First-principles data

1. In2Sc3Te6 (No. 12), (110) facet, 11.9 Å thick layer: DFT (LDA) (remark: doubtful: the gap is so narrow that the bands may be crossed or inverted) calculated band-gap energy 0.11 eV
2. LuYS3 (No. 63), He_i[0], 30-atom supercell, elemental reference states: DFT-HSE06 (remark: doubtful: it includes the strain energy of another functional's geometry) defect formation energy 1.24 eV